Calculated properties

In2AlPSb2 (P3m1), neutral P vacancy (next to 4 In), 48-atom cell, from the pure elements
functional: PET-OMat-S (machine-learned potential)
formation energy: 1.73 eV